Q: What does DFT-r2SCAN give for La2CePt3Sn3 (space group Amm2, no. 38)?
A: The electrons per atom (filled shells, Ce 4f) is 1.2, the band centre from the Fermi level (filled shells, Ce 4f) is -0.50 eV, the electrons per atom (filled shells, Pt 5d) is 8.9, the band centre from the Fermi level (filled shells, Pt 5d) is -3.76 eV, the electrons per atom (filled shells, Sn 5s) is 1.4 and the band centre from the Fermi level (filled shells, Sn 5s) is -7.89 eV.